Calculated properties

rev-vdW-DF2 predicts that gaseous Sr(C9H10BN6)2 (C9H10BN6 has SMILES c1cnn([BH-](n2cccn2)n2cccn2)c1) (from the crystal with space group P21/c, 4 formula units per primitive cell) has a lowest harmonic vibrational wavenumber of 15 cm^-1.
rev-vdW-DF2 predicts that gaseous In2(C7H10F6NO2)2(Me)4 (C7H10F6NO2 has SMILES COCCNCC([O-])(C(F)(F)F)C(F)(F)F) (from the crystal with space group P21/c, 2 formula units per primitive cell) has a lowest harmonic vibrational wavenumber of 7 cm^-1.